{"compound": "Ga2La4N", "space_group": "I4/mmm", "method": "PET-MAD-S 1.6 (machine-learned potential)", "remark": "without LO-TO splitting", "highest optical phonon frequency at Γ [1/cm]": 253}
{"compound": "barium iron tantalate (Ba2FeTaO6)", "space_group": "Fm-3m", "method": "LDA+U", "remark": "not the ground state", "cell volume per atom [Å³/atom]": 12.9}
{"compound": "Al4In2P5As", "space_group": "P3m1", "method": "PET-OMAD-S (machine-learned potential)", "Hill-averaged shear modulus G_H [GPa]": 35.77, "Hill-averaged Young's modulus [GPa]": 92.33, "c11 [GPa]": 127.7, "c12 [GPa]": 49.87, "c13 [GPa]": 41.39, "c33 [GPa]": 140.9}
{"compound": "GaTaY", "space_group": "P4/nmm", "method": "SevenNet-l3i5 (machine-learned potential)", "B_0 [GPa]": 90}
{"compound": "CdSn2S2Se", "space_group": "P3m1", "method": "GGA-PBEsol", "B_0 [GPa]": 65}
{"compound": "AuCu5As2", "space_group": "I4/mmm", "method": "GGA-PBEsol", "m_e* [m_0]": 0.32}
{"compound": "ScZnAsO", "space_group": "R-3m", "method": "HISS", "calculated min. direct gap [eV]": 1.384}
{"compound": "CSe2", "space_group": "Cmce", "system": "at 6 GPa", "method": "HSE06+D3", "calculated band gap [eV]": 1.62}
{"compound": "ordered MgInBr0.5Cl2.5", "space_group": "I4/mmm", "method": "r2SCAN meta-GGA", "remark": "doubtful: the cell and its end members may not have kept one structure", "energy relative to the composition-weighted average of MgInCl3 and MgInBr3 in their Pm-3m forms [meV/atom]": 1.725}
{"compound": "ordered CdS0.5Se0.5", "space_group": "I4_1/amd", "system": "-0.75% (001) biaxial strain", "method": "r2SCAN meta-GGA", "unit-cell parameter a [Å]": 5.534, "lattice parameter c [Å]": 11.20, "D_calc [g/cm3]": 6.505, "average nearest-neighbor distance ⟨d_NN⟩ [Å]": 2.729, "shortest Cd–X distance (X in the first shell) [Å]": 2.716, "maximum distance from Cd to its first-shell neighbors [Å]": 2.883}
{"compound": "YSc2AlN4", "space_group": "Pm", "method": "r2SCAN meta-GGA", "m_e* [m_0]": 0.76}
{"compound": "Ge3Se4O2", "space_group": "P1", "method": "GGA-PBEsol", "ε_s": 13.8}
{"compound": "Zn2Pt2IrNiTa2", "space_group": "C222", "method": "r2SCAN meta-GGA", "average distance d_avg from Ni to the 12 nearest atoms [Å]": 2.741}
{"compound": "AlZr2C MAX phase", "space_group": "P6_3/mmc", "method": "HSE06 hybrid DFT", "calculated band gap [eV]": 0.00}
{"compound": "Al3Ru2Mg", "space_group": "P4/mmm", "method": "MACE-MPA-0 (machine-learned potential)", "c44 [GPa]": 73.78, "ν_VRH": 0.260, "polycrystalline longitudinal elastic wave velocity v_l [km/s]": 6.363, "polycrystalline transverse sound velocity [km/s]": 3.623, "Θ_D (elastic) [K]": 485.5}
{"compound": "Cr2Ta3", "space_group": "R-3m", "method": "GGA-PBEsol", "remark": "without LO-TO splitting", "highest optical phonon frequency at Γ [1/cm]": 258}
{"compound": "strontium trisulfide (SrS3)", "space_group": "Pc", "method": "PET-MAD-S 1.6 (machine-learned potential)", "heat of formation [eV per atom]": -1.25}
{"compound": "AlAuS2", "space_group": "R-3m", "method": "PET-OMAD-S (machine-learned potential)", "B_0 [GPa]": 85}
{"compound": "AlNiFeTi", "space_group": "F-43m", "method": "OFR2", "net magnetic moment μ [μB/atom]": 0.25}
{"compound": "Al2GeTe", "space_group": "I-42d", "method": "r2SCAN meta-GGA", "cell volume per atom [Å³/atom]": 26.8}
{"compound": "AuPtNb2", "space_group": "I4/mmm", "method": "r2SCAN meta-GGA", "ab-plane ρ × λ [10⁻¹⁶ Ω m²]": 8.121, "ρλ along the c-axis [10⁻¹⁶ Ω m²]": 11.32}
{"compound": "thortveitite-type Sc2Ge2O7", "space_group": "C2/m", "method": "GW (G0W0@PBE)", "calculated min. direct gap [eV]": 6.601}
{"compound": "MgBaSe2", "space_group": "P6_3/mmc", "method": "DFT-LDA", "m_e* [m_0]": 0.18}
{"compound": "Ga6PdNd", "space_group": "P4/mmm", "method": "GGA-PBEsol", "cell volume per atom [Å³/atom]": 18.3}